Calculated properties

Within RPBE + dilute-defect thermodynamics with r2SCAN vibrations, V_Al in Pd2Al3 intermetallic (P-3m1, no. 164) (mult. 2, site sym. 3m.) (remark: the same calculation in r2SCAN missed its lab check on diffusion in compounds) is found to have a log10 of the equilibrium defect concentration per lattice site at 400 °C in the stoichiometric crystal of -15.1, a base-10 logarithm of the equilibrium number of defects per lattice site at 400 °C in off-stoichiometric material with 0.2 at.% excess aluminum of -15.5 and a base-10 logarithm of the equilibrium number of defects per lattice site at 400 °C in off-stoichiometric material with 0.2 at.% excess palladium of -14.6.

Sc_i in ScSi (scandium monosilicide) (Cmcm, no. 63) (most stable open-site configuration found, dumbbells excluded) was studied in PBEsol + dilute-defect thermodynamics with r2SCAN vibrations (remark: not checked against measurements), where its log10 of the equilibrium defect concentration per lattice site at 400 °C in the stoichiometric crystal equals -38.9, its base-10 logarithm of the equilibrium number of defects per lattice site at 400 °C in off-stoichiometric material with 0.2 at.% excess scandium equals -25.5 and its base-10 logarithm of the equilibrium number of defects per lattice site at 400 °C in off-stoichiometric material with 0.2 at.% excess silicon equals -46.4.

Hf_Al antisite paired with an Al interstitial in HfAl intermetallic (Cmcm, no. 63) (lowest-energy structure identified) was studied in PBEsol + dilute-defect thermodynamics with r2SCAN vibrations (remark: not checked against measurements), where its log10 of the equilibrium defect concentration per lattice site at 400 °C in the stoichiometric crystal equals -26.4, its base-10 logarithm of the equilibrium number of defects per lattice site at 400 °C in off-stoichiometric material with 0.2 at.% excess aluminum equals -29.2 and its base-10 logarithm of the equilibrium number of defects per lattice site at 400 °C in off-stoichiometric material with 0.2 at.% excess hafnium equals -23.5.

Within PBEsol + dilute-defect thermodynamics with r2SCAN vibrations, Ta on Al's site in Al3Ta (I4/mmm) (site of multiplicity 2 and symmetry 4/mmm, D022 structure) (remark: not checked against measurements) is found to have a log10 of the equilibrium defect concentration per lattice site at 400 °C in the stoichiometric crystal of -9.3, a base-10 logarithm of the equilibrium number of defects per lattice site at 400 °C in off-stoichiometric material with 0.2 at.% excess aluminum of -18.0 and a base-10 logarithm of the equilibrium number of defects per lattice site at 400 °C in off-stoichiometric material with 0.2 at.% excess tantalum of -2.7.

V_Zr in Zr2Si (dizirconium silicide) (I4/mcm, no. 140) was studied in RPBE + dilute-defect thermodynamics with r2SCAN vibrations (remark: the same calculation in r2SCAN missed its lab check on diffusion in compounds), where its log10 of the equilibrium defect concentration per lattice site at 400 °C in the stoichiometric crystal equals -24.9, its base-10 logarithm of the equilibrium number of defects per lattice site at 400 °C in off-stoichiometric material with 0.2 at.% excess silicon equals -20.3 and its base-10 logarithm of the equilibrium number of defects per lattice site at 400 °C in off-stoichiometric material with 0.2 at.% excess zirconium equals -31.2.

V_Al in ScAl intermetallic (Pm-3m, no. 221) was studied in PBEsol + dilute-defect thermodynamics with r2SCAN vibrations (remark: the same calculation in r2SCAN missed its lab check on diffusion in compounds), where its log10 of the equilibrium defect concentration per lattice site at 400 °C in the stoichiometric crystal equals -8.0, its base-10 logarithm of the equilibrium number of defects per lattice site at 400 °C in off-stoichiometric material with 0.2 at.% excess aluminum equals -9.7 and its base-10 logarithm of the equilibrium number of defects per lattice site at 400 °C in off-stoichiometric material with 0.2 at.% excess scandium equals -6.2.

Within r2SCAN + dilute-defect thermodynamics with r2SCAN vibrations, V on Al's site in Al3V (I4/mmm) (site of multiplicity 4 and symmetry -4m2, D022 structure) (remark: not checked against measurements; uses lower magnetic states in which it wasn't relaxed) is found to have a log10 of the equilibrium defect concentration per lattice site at 400 °C in the stoichiometric crystal of -11.7, a base-10 logarithm of the equilibrium number of defects per lattice site at 400 °C in off-stoichiometric material with 0.2 at.% excess aluminum of -21.1 and a base-10 logarithm of the equilibrium number of defects per lattice site at 400 °C in off-stoichiometric material with 0.2 at.% excess vanadium of -4.5.

V_Cu in Cu3Al intermetallic (Pmmn, no. 59) (Wyckoff multiplicity 2, point symmetry mm2, axes chosen so that b > a) was studied in PBEsol + dilute-defect thermodynamics with r2SCAN vibrations (remark: the same calculation in r2SCAN missed its lab check on diffusion in compounds), where its log10 of the equilibrium defect concentration per lattice site at 400 °C in the stoichiometric crystal equals -8.0, its base-10 logarithm of the equilibrium number of defects per lattice site at 400 °C in off-stoichiometric material with 0.2 at.% excess aluminum equals -7.9 and its base-10 logarithm of the equilibrium number of defects per lattice site at 400 °C in off-stoichiometric material with 0.2 at.% excess copper equals -8.1.